Calculated properties

BaRuPtO6 (11-20) (P312), 5.3 Å film by GGA-PBEsol → max. atomic spin moment m_s 0.529 μ_B